Q: What does r²SCAN + dilute-defect thermodynamics give for a Ti-on-Si antisite (Ti_Si) in TiSi₂ (Cmcm) (site of multiplicity 4 and symmetry m2m, lowest such form found) (remark: not checked against measurements)?
A: The E_f^eff (300 °C, stoichiometric) is 2.36 eV, the E_f^eff (300 °C, 0.2 at.% excess Si) is 3.71 eV and the E_f^eff (300 °C, 0.2 at.% excess Ti) is -0.15 eV.

Task: estimate the r²SCAN ΔSCF result for an O atom (bonded to 3 Zr at 2.08 to 2.16 Å; 4.2 Å into the monoclinic ZrO2(010) from the electrode's outer plane) in a stack of monoclinic ZrO₂(010) sandwiched between TiN(001) electrodes with an excess of 5.5 O atoms/nm² (remark: atoms' shifts narrowly missed their lab check; one small model of the interface; the oxide's binding energies are probably too high).
Answer: binding energy of the oxygen 1s core level from the Fermi energy, calibrated using one experimental line 530.20 eV

Q: What does r²SCAN+rVV10 give for Al,Y-codoped t-ZrO₂ (P42/nmc) with 6.25% Al and 6.25% Y on the cation sublattice and 3.12% of O sites vacant for charge compensation (stress-free, one quasi-random Zr28Al2Y2O62 cell) (remark: not checked against measurements)?
A: The calculated band gap (counting any defect levels) is 4.37 eV.

Task: estimate the r2SCAN result for the Nb vacancy at the top of the slip by 1/2[1-11] on (110) in Nb (Im-3m).
Answer: ΔV_rel at a site remote from the fault plane -8.0 Å3

Q: What does RPBE on r²SCAN+rVV10 geometries give for the Ir(111)/w-Al₀.₆₇Sc₀.₃₃N(0001)/Ir(111) capacitor in short circuit (8 cation planes thick, ordered alloy with zigzag chains of the rarer cation, fcc Ir strained to fit the film, abrupt single-domain model) (remark: the same calculation in HSE06 missed its lab check)?
A: The Φn (P pointing away from the interface) is 1.37 eV, the Φn (P pointing toward the interface) is 1.79 eV, the hole Schottky barrier height with polarization pointing away from the interface is 1.61 eV and the p-type SBH (polarization into the interface) is 1.18 eV.

Q: What does transition-state theory on r²SCAN+rVV10 give for one He atom in standard-density a-SiO₂ network prepared by the bond-switch technique (at one cell's bottleneck, in a ring of 8 Si and 8 O atoms, centred 2.12 Å from the nearest atom of the undisturbed glass, closest contact He to O 2.34 Å) (remark: this method missed its lab check on average over such films; the glass is a bond-switching model; uncertain by an order of magnitude or more; this model of silica is too open, and so too permeable)?
A: The cell-specific log10 permeability (mol/(m s Pa), dilute gas, T = 25 °C) is -16.6, the cell-specific log10 permeability (mol/(m s Pa), dilute gas, T = 200 °C) is -15.2, the cell-specific log10 permeability (mol/(m s Pa), dilute gas, T = 400 °C) is -14.5 and the cell-specific log10 permeability (mol/(m s Pa), dilute gas, T = 900 °C) is -13.8.

Task: estimate the optB88-vdW//rev-vdW-DF2 result for a TaSi₂(101̄0) slab (P6₄22) (outer planes as cut: Si/Si2/Ta/Si2 at depths of 0.0/0.7/1.3/2.0 Å) (remark: not checked against measurements).
Answer: vacuum work function 4.85 eV
Experimentally, TaSi2 (P6222) has a work function of 4.71 eV (298 K).

Q: What does RPBE//r²SCAN+rVV10 give for benzotriazole adsorbed on bare W(110) (1.13 nm² cell) (remark: not checked against measurements)?
A: The E_ads of the molecule (negative = bound) is -1.42 eV.

Task: estimate the r²SCAN-D4/SMD//B3LYP-D4 result for Ge–Si oxidation by HO₂⁻(aq) in SiGe modeled as the Ge(SiH₃)(OH)₂-SiH₃ cluster (4 further explicit waters, etchant at 1 mol/L, multistep oxidation) (remark: this method missed its lab check; ωB97M-V's barriers for Ge and SiGe are far above those from measured etch rates).
Answer: Gibbs free energy of activation ΔG‡ at 25 °C for the greatest climb from the reactants or any previously reached minimum 20.4 kJ mol⁻¹ and common logarithm of the transition-state theory (TST) rate per bond per second in 1 molar etchant at 25 °C 9.2

Q: What does HSE06 on r²SCAN geometries give for a Zn atom (bonded to 3 O; to 4 O without the defect; 1.80 Å from the defect) at an O vacancy (charge 0; the missing O was bonded to 1 In, 1 Ga and 2 Zn; nearest metals In at 1.5 Å, Ga at 1.8 Å, Zn at 1.8 Å, Zn at 2.8 Å and Ga at 3.7 Å) in amorphous In-Ga-Zn oxide (In:Ga:Zn = 2:1:1) (remark: such values missed their lab check; a learned potential made the glass)?
A: The C_Q (e²qQ/h) of ⁶⁷Zn is -18.8 MHz.

Q: What does DD-PBE0 on HSE06 geometries give for Zn on Si's site in β-Si3N4 (P63/m) (charge -1, spin 1/2, about Cs symmetry, nucleus: N with 3 Si at 1.72 to 1.74 Å, 2.77 Å from the atom with the most spin, mean of 2 alike)?
A: The isotropic part of the nitrogen-14 hyperfine tensor is 1.02 MHz, the ¹⁴N dipolar HFCC A_dip (A∥ = A_iso + 2A_dip) is 1.23 MHz, the CQ(¹⁴N) is -2.33 MHz and the integrated spin magnetization in the atom's Voronoi volume is 0.018 electrons.

Q: What does PBEsol on r²SCAN+rVV10 geometries give for a wurtzite-type GaN(0001) capacitor with O-terminated IrO₂(101) electrodes at zero bias (8 cation planes thick, rutile IrO2 strained to fit the film, single domain) (remark: the same calculation in r2SCAN+rVV10 missed its lab check; the electrode is strained by up to 5.6%; an interface reacted; includes any change in the interface's bonding)?
A: The n-type Schottky barrier for P away from the electrode relative to P toward it is -0.60 eV.

Task: estimate the HSE06 result for an N dangling bond (backed by two Si and one Ga) near the interface of Si3N4 on the polar faces of GaN (1.4 Å into the amorphous Si3N4 from interface 1, the Ga face, (0001), of GaN against Si3N4) (remark: one site in one model; the glass itself may hold the carrier; this method missed its lab check).
Answer: thermodynamic charge-state transition energy (0/-1) from the valence band top of GaN 0.60 eV

Task: estimate the HSE06 result for a Cr atom occupying a Hf lattice site (Cr_Hf) in baddeleyite-type HfO₂ (charge -2, spin 2, about C1 symmetry, nucleus: O with 2 Hf at 1.95 to 1.96 Å, 2.61 Å from the atom with the most spin).
Answer: PAW-sphere p spin population of the atom 0.011 electrons

Task: estimate the PW6B95-D3(BJ)//ωB97X-D3(BJ) result for the abstraction WOF₄(g) + H(g) → WOF₃(g) + HF(g) (remark: the same calculation in ωB97M-V missed its lab check on activation energies; strong spin-orbit coupling is left out).
Answer: activation enthalpy at 298 K relative to the separated reactants on the doublet surface 61.1 kJ mol⁻¹

Q: What does r²SCAN-D4//ωB97X-D3(BJ) give for the gas-phase dissociative ionization e⁻ + Cu(acac)(SMe2) → Cu(acac) + Me2S⁺ + 2 e⁻ (acac: acetylacetonato) (remark: not checked against measurements)?
A: The thermodynamic threshold (T = 0 K) is 9.95 eV.

Task: estimate the PBE0-D3(BJ) result for the gas-phase reaction ZnCl2(OMe2) → ZnCl2 + Me2O (remark: not checked against measurements).
Answer: BDE_298 65.1 kJ mol⁻¹ and ΔS of reaction at T = 298 K and p = 1 bar 131 J/(mol K)

Task: estimate the RPBE//rev-vdW-DF2 result for Cl atom transfer from adsorbed SiCl₃OH to the Si-terminated (112) surface of tetragonal WSi₂, leaving SiCl₂OH* (remark: not checked against measurements).
Answer: ΔE of reaction with adsorbates at infinite separation -0.93 eV

Q: What does scalar-relativistic MP2 give for an isolated pair of neutral Kr and Ir atoms (lowest electronic state found, relative to the separate atoms) (remark: not checked against measurements)?
A: The E_int at R = 0.5 Å is 3257.8 eV, the E_int at R = 0.6 Å is 1714.5 eV, the E_int at R = 0.7 Å is 979.1 eV, the E_int at R = 0.8 Å is 590.9 eV, the E_int at R = 0.9 Å is 364.6 eV and the E_int at R = 1 Å is 227.4 eV.

Q: What does r²SCAN+rVV10 give for BuPO3H2 adsorbed on bare Ru(0001) (coverage 0.63 per nm², intact) (remark: this method missed its lab check)?
A: The adsorption energy E_ads (negative = exothermic) is -1.81 eV.

Task: estimate the PBE0-D3(BJ) result for gaseous SnMe3(NHEt).
Answer: closest Sn-C separation between the central atom and its ligands 2.140 angstrom, longest tin-carbon distance from centre to ligand 2.154 angstrom, central-atom-to-ligand Sn-N distance 2.040 angstrom, IAO atomic charge at the Sn center 1.28 e and net atomic charge of the central tin atom by Bader partitioning 1.75 e

Task: estimate the TASK result for a Si dangling bond (backed by three C) with N in place of the Si near the interface of Al2O3 on 4H-SiC(0001) (0.9 Å into the 4H-SiC from interface 1, the Si face, (0001), of 4H-SiC against Al2O3) (remark: one site in one model; one charge is only metastable; the same calculation in HSE06 missed its lab check).
Answer: thermodynamic transition level ε(+2/+1) relative to the 4H-SiC valence band maximum -0.46 eV

Task: estimate the ωB97M-V//ωB97X-D3(BJ) result for the gas-phase reaction between SiBr₄ and SiH₃ yielding SiBr₃ and SiH₃Br by abstraction.
Answer: Eckart transmission coefficient for the highest-energy transition state at 100 °C 1, Eckart transmission coefficient for the highest-energy transition state at 200 °C 1, Eckart transmission coefficient for the highest-energy transition state at 300 °C 1 and Eckart transmission coefficient for the highest-energy transition state at 400 °C 1

Q: What does PBEsol ΔSCF on r²SCAN+rVV10 geometries give for a Cl atom (bonded to Hf, and to Ir of the surface; one of 3 alike) of intact adsorbed HfCl4 on bare Ir(111) (coverage 0.98 per nm²) (remark: its lab check passed, but had no case like this)?
A: The binding energy Eb of the chlorine 2p3/2 level with respect to the Fermi energy after calibration to one experimental line is 198.42 eV.

Q: What does scalar-relativistic ωB97M-V give for a neutral K atom interacting with a neutral Zn atom in vacuum (lowest electronic state found, head-on collision, by centre-of-mass energy) (remark: not checked against measurements)?
A: The distance of closest approach at 1000 eV is 0.514 angstrom and the distance of closest approach at 3000 eV is 0.3426 angstrom.

Q: What does LAK on r²SCAN geometries give for an O atom (bonded to 4 In; 2.68 Å from the defect) at an O vacancy holding two H (charge 0; as two H on metals; the missing O was bonded to 1 In and 2 Ga; nearest metals Ga at 1.8 Å, In at 2.1 Å, Ga at 2.9 Å, Ga at 3.0 Å and Ga at 3.3 Å) in a-InGaO (In:Ga = 1:1) (remark: such values missed their lab check; a learned potential made the glass; includes a lasting rearrangement of the glass)?
A: The C_Q(¹⁷O) is -1.87 MHz.

Task: estimate the CCSD(T)//ωB97X-D3(BJ) result for the gas-phase dissociative electron attachment e⁻ + GaEtCl2 → GaEtCl⁻ + Cl (remark: not checked against measurements).
Answer: thermodynamic threshold (T = 0 K) 2.48 eV

Task: estimate the ωB97M-V/SMD//B3LYP-D4 result for Y–O bond cleavage in YF₂(H₂O)-OY(OH)₂(H₂O) (a cluster model of Y₂O₃) by HF together with H₃O⁺ in aqueous solution (3 further explicit waters, etchant at 1 mol/L, its parts already together, a path on which the metal first binds the new group) (remark: this method missed its lab check; the metal has fewer neighbors than in many solids, so may react far more easily than its film; the metal may hold too few waters; ωB97M-V's barriers on metals are below measured ones; forms with a further bridge, which can be much lower, were left out).
Answer: gas-phase electronic term ΔE‡_gas of the Gibbs energy of activation at 25 °C 28.1 kJ mol⁻¹, continuum solvation component of the Gibbs free energy barrier at 25 °C 10.9 kJ mol⁻¹, ZPE part of the Gibbs barrier (25 °C) -0.4 kJ mol⁻¹, thermal enthalpy part of the Gibbs energy barrier at 25 °C -4.2 kJ mol⁻¹ and −TΔS contribution to ΔG‡ at 25 °C 8.1 kJ mol⁻¹

Q: What does r2SCAN give for ZrO₂ with the monoclinic P21/c crystal structure (clamped to the polar phase's (001) plane at +2% biaxial strain, in its own lowest orientation) (remark: not checked against measurements)?
A: The smallest pseudocubic lattice constant is 5.167 angstrom, the intermediate pseudo-cubic cell parameter is 5.173 angstrom and the largest of the three pseudocubic cell lengths is 5.392 angstrom.

Q: What does ωB97M-V/SMD//B3LYP-D4 give for the first transition state in the aqueous cleavage of the Si-O bond of Si(OSi(OH)3)2F-OSi(OH)3 (a cluster model of SiO2) by H3PO4 (3 further explicit waters, etchant at 1 mol/L, associative path; at this point: Si-O forms)?
A: The Wiberg bond order between the central Si and the leaving O is 0.73, the central Si atomic charge (IAO) is 1.98 e, the leaving-oxygen IAO charge is -1.01 e and the Wiberg index of the developing Si···O bond is 0.19.

Task: estimate the vdW-DF2 result for imidazole adsorbed on Mo(110), with half a layer of O in threefold hollows (2×1) (coverage 0.89 per nm², intact) (remark: not checked against measurements; at best metastable, as a reacted form is lower in r2SCAN+rVV10).
Answer: adsorption energy E_ads (negative = exothermic) -0.94 eV

Q: What does r²SCAN+rVV10 on rescaled rev-vdW-DF2 geometries give for Pt in place of one Ir atom 0.6 Å below the Si-terminated IrSi(011) surface (axes b < a < c) (remark: the same calculation in rev-vdW-DF2 missed its lab check on pure metals)?
A: The formation energy of substitutional Pt on the Ir site (referenced to the elemental solids) is -0.42 eV and the segregation energy ΔE_seg referenced to a like site 3.5 Å beneath the surface (negative values favour this site) is -0.14 eV.